compound, system, method, remark, ε(+1/0) − E_VBM (monoclinic HfO₂) [eV], E_CBM(monoclinic HfO₂) − ε(+1/0) [eV], (+1/0) charge transition level above the VBM of amorphous SiO₂ [eV], (+1/0) charge transition level below the CBM of amorphous SiO₂ [eV], ε(0/-2) − E_VBM (monoclinic HfO₂) [eV], E_CBM(monoclinic HfO₂) − ε(0/-2) [eV]
O vacancy near the interface of monoclinic HfO₂(001) on amorphous SiO₂, "1.7 Å into the monoclinic HfO2 from interface 2, at a site bonded to 3 Hf", hybrid DFT (HSE06), one site in one model; this method missed its lab check, 4.14, 1.54, 4.75, 2.73, 5.56, 0.12